LAK on r2SCAN geometries run on InGaZnO4 in the amorphous phase, In atom (bonded to 6 O; 2.78 Å from the defect) at interstitial H (charge -1; as H on metal; nearest metals Zn at 1.7 Å, Zn at 1.7 Å, Ga at 2.2 Å, In at 2.8 Å and In at 3.0 Å) (remark: such values missed their lab check, which had only other elements; a learned potential made the glass; usually not the lowest form at this charge) finished: C_Q(¹¹⁵In) = 171 MHz